Formula	Symmetry	System	Theory	Result	observed
Hf2Ti7	Amm2	+2% uniaxial strain along [100]	DFT (LDA)	lattice constant a 2.906 Å; lattice constant b 13.54 Å; lattice constant c 7.861 Å; density 7.433 g/cm³; mean distance to the nearest neighbour 2.656 Å; shortest distance from Hf to its first shell of neighbours 2.590 Å	-
fcc nickel	-	-	DFT (PBE)	lattice constant a 3.516 Å; density 8.965 g/cm³; mean distance to the nearest neighbour 2.487 Å; shortest distance from Ni to another atom 2.487 Å	a = 3.523 Å, density 8.9 g/cm³ (cubic, 293 K)